PBEsol, with HSE06's band energies run on chalcopyrite zinc silicon arsenide finished: acoustic phonons' share of the electrons' resistance, to the nearest 5% = 15 %, momentum relaxation time of electrons = 94 fs, electron mobility from full matrix elements, along the best axis = 570 cm²/(V s), size of the Seebeck coefficient with 10¹⁸ electrons per cm³, by that model = 390 μV/K, electrons' density-of-states mass on HSE06's bands = 0.53 mₑ, electron mobility in the basal plane, where the crystal is tetragonal, trigonal or hexagonal = 570 cm²/(V s)